First-principles data

Within r²SCAN (VASP), substitutional Ga on the Si site at the (5,3) triple Shockley stacking fault on the (0001) plane in SiC in P63mc, #186 (4H polytype, Zhdanov notation read towards the Si face, charge state -1) (remark: not checked against measurements; uncertain by about 0.01 eV from the potential step across the fault) is found to have a segregation energy (on the site nearest the fault plane, negative if bound, from the bulk's hexagonal site, from the side of the polar fault on which the guest's energy is lower) of 0.139 eV and a segregation energy (on the lowest site near the fault, negative if bound, from the bulk's hexagonal site, from the side of the polar fault on which the guest's energy is lower) of 0.065 eV. Cl in place of one Mo atom 2.4 Å below the Si-terminated hexagonal MoSi2(10-11) surface (Cl relaxes off the site) was studied in RPBE on rescaled rev-vdW-DF2 geometries (remark: the same calculation in rev-vdW-DF2 missed its lab check on pure metals; metastable, as a structure with a displaced host atom lies over 1 eV lower; reference state: a host atom moved far off its site), where its segregation energy (from the like site 4.6 Å deep, negative if this site is favored) equals 0.11 eV. As on Si's site at the coherent twin boundary on (111) in Si in Fd-3m (charge 0, with its carrier, as in a heavily doped crystal) was studied in PBEsol on rescaled r²SCAN geometries (VASP) (remark: not checked against measurements), where its segregation energy (on the site nearest the fault plane, negative if bound) equals -0.019 eV and its segregation energy (on the lowest site near the fault, negative if bound) equals -0.020 eV. Within PBEsol on r²SCAN geometries, Ga substituting for Zr at the I2 intrinsic stacking fault on (0001) in Zr in P63/mmc, #194 (remark: not checked against measurements) is found to have a segregation energy (on the site nearest the fault plane, negative if bound) of -0.192 eV. Mo substituting for Ti at the cation-centred (111) coherent twin boundary in TiN in Fm-3m, #225 was studied in DFT-r2SCAN (remark: not checked against measurements; the reference site may not be converged), where its segregation energy (on the site nearest the fault plane, negative if bound) equals -0.491 eV and its change in the fault energy per 1% of sites (estimated for a dilute random solution) equals -8.0 mJ/m². Within HSE06 on r²SCAN geometries, B-site In at the (111) ISF in BN in F-43m, #216 (in the q = 0 charge state) (remark: not checked against measurements) is found to have a segregation energy (on the site nearest the fault plane, negative if bound) of -0.552 eV. Te_Ir at the (111) CTB in Ir in Fm-3m, #225 was studied in PBEsol on r²SCAN geometries (remark: not checked against measurements), where its segregation energy (on the site nearest the fault plane, negative if bound) equals -0.114 eV and its segregation energy (on the lowest site near the fault, negative if bound) equals -0.113 eV. Within r²SCAN+rVV10 on rescaled rev-vdW-DF2 geometries, Ni-terminated δ-Ni2Si(100) with Ta substituted for one Ni atom 0.7 Å below the surface (b < a < c setting) (remark: the same calculation in rev-vdW-DF2 missed its lab check on pure metals; a host atom moved far off its site; reference state: a whole plane shifted sideways, so it may depend on the slab's size) is found to have a segregation energy (from the like site 3.8 Å deep, negative if this site is favored) of -0.06 eV.